Calculated properties

According to r2SCAN, HFeOSe [Pm] has an E_form of -0.72 eV atom⁻¹. At the N12 level, Cd2HfTiO6 [R3] (-1.5% uniaxial strain along [0001]) (remark: doubtful) shows a mh* (harmonic average over directions) of 1.586 m_e. According to GFN1-xTB (tight binding), Ga3Al2P4Sb [Imm2] (+3% biaxial strain in the (001) plane) has an E_strained − E_unstrained of 11.41 meV per atom and a mean in-plane stress (negative in compression) of 2.557 GPa. At the PBEsol level, Sc2InS [R-3m] shows an E_form of -1.26 eV atom⁻¹. According to r2SCAN, Cu3Pd3In2SnSb [Pm] (+1% biaxial strain in the (001) plane) has a cell parameter a of 5.470 Å, a unit-cell parameter b of 4.417 Å, a cell length c of 7.501 Å, a density of 8.979 g/cm^3, a mean nearest-neighbor separation of 2.619 Å and a shortest Sb–neighbor distance in the first coordination shell of 2.471 Å. According to TM, argon (Ar) [Fm-3m] (at 4.5 GPa) has a computed bandgap of 9.19 eV. When Ar (fcc, Fm-3m) at ambient pressure is measured, the band gap is 14.15 eV. At the HSE06 level, Mn4NiC2As [P-6m2] (remark: doubtful; without LO-TO splitting) shows a highest Γ-point phonon frequency of 517 cm-1. At the r2SCAN+rVV10 level, PtSeO4 [Cmcm] (at 5 GPa) shows a V/N of 11.2 Å³ per atom. According to PBEsol, TiCoC2 [P4/nmm] has an E_form of -0.29 eV atom⁻¹. According to r2SCAN+D3(BJ), Zr2TiVS8 [P-3m1] (at 2 GPa) has a net magnetic moment μ of 0.08 μB per atom. According to MS-B86bl, NbPt6Zn [P4/mmm] has a near-Fermi-level density of states (DOS, window half-width ≈ 0.4 eV) of 0.485 states/eV per atom. At the optB88-vdW level, NiAuCuIn [F-43m] shows a near-Fermi-level density of states (DOS, window half-width ≈ 0.4 eV) of 0.434 states/eV per atom. At the HSEsol level, ScCr2AlO6 [R3] shows a C44 of 140.7 GPa, a largest atomic spin magnetic moment of 2.599 μB, a ν_VRH of 0.282, a vL (polycrystal) of 9.314 km/s, a polycrystalline shear wave velocity of 5.129 km/s and a Debye temperature from elastic wave velocities of 800.6 K. At the PET-OMAD-S (machine-learned potential) level, Ca2Cu5Al2 [P4/mmm] shows an E_form of -0.07 eV atom⁻¹. According to r2SCAN, a two-dimensional crystal of OsReO6 (remark: doubtful) has a vacuum work function of 6.02 eV. At the PBEsol+DMFT level, Cr2CN [Pmmn] shows a maximum PM-phase persistent d-shell moment of 0.249 μB, a largest instantaneous d-shell magnetic moment of 1.885 μB and a quasiparticle mass enhancement of 1.357. At the HSE06+D3 level, selenium monosulfide (SeS) [P1] shows an electron band mass of 0.81 m_e. At the PET-OMat-S (machine-learned potential) level, Cu3NS4 [I-42m] (remark: without LO-TO splitting) shows a highest Γ-point phonon frequency of 368 cm-1. According to r2SCAN, Si5Ge3Sn2 [Cm] (+0.75% uniaxial strain along [001]) has a V/N of 23.5 Å³ per atom. At the PET-OMat-S (machine-learned potential) level, Ti6RuRh [I4/mmm] (remark: without LO-TO splitting) shows a highest Γ-point phonon frequency of 271 cm-1. According to PBEsol, K3InF6 [I4/m] has a lowest Γ-point phonon frequency excluding acoustic modes (imaginary reported as negative) of -71.97 cm-1, an average electronic part of the relative permittivity of 2.064, a long-wavelength index of refraction (isotropic average) of 1.437 and an optical anisotropy Δn (ne − no) of 0.012. According to PET-OMat-S (machine-learned potential), Ru5CoAl4 [P4/mmm] has a G_Hill of 94.30 GPa, a VRH Young's modulus of 243.7 GPa, a C11 of 277.1 GPa, a C12 of 151.9 GPa, a C13 of 159.2 GPa and a C33 of 265.4 GPa. According to PBEsol+SOC, SnFeH [Pmma] has a net magnetic moment μ of 0.33 μB per atom. At the DD-r2SCANH level, Cd3Be2Se5 [Imm2] shows a computed bandgap of 2.50 eV. At the HSE06 level, TaNiB [Cmcm] shows a V/N of 10.9 Å³ per atom. At the PET-OMAD-S (machine-learned potential) level, Zr2V2C3 [C2/m] shows a lowest Γ-point phonon frequency excluding acoustic modes (imaginary reported as negative) of 187.1 cm-1. At the PBEsol level, TiVCr2N4 [Pmm2] (at 1.5 GPa) (remark: doubtful) shows a near-Fermi-level density of states (DOS, window half-width ≈ 0.2 eV) of 0.448 states/eV per atom, a near-EF spin polarization of -44.28 % and a largest atomic spin magnetic moment of 2.157 μB. At the r2SCAN level, a two-dimensional crystal of Hf2S3Se shows an E_vac − E_CBM of 5.05 eV. At the PET-OMat-S (machine-learned potential) level, CoPtNi2Si4 [I4mm] shows a V/N of 12.4 Å³ per atom. At the BEEF-vdW level, palladium monosulfide (PdS) [P63/mmc] (remark: doubtful) shows a Fermi velocity averaged over the Fermi surface of 3.367 10⁵ m/s. According to HSE06, Ta2V3Rh [R-3m] has a lowest Γ-point phonon frequency excluding acoustic modes (imaginary reported as negative) of 130.2 cm-1. According to PBEsol, HfMo3N2 [P4mm] has a near-Fermi-level density of states (DOS, window half-width ≈ 0.2 eV) of 0.491 states/eV per atom, a G_Hill of 147.7 GPa, a VRH Young's modulus of 379.7 GPa, a C11 of 491.9 GPa, a C12 of 223.1 GPa and a C13 of 177.4 GPa.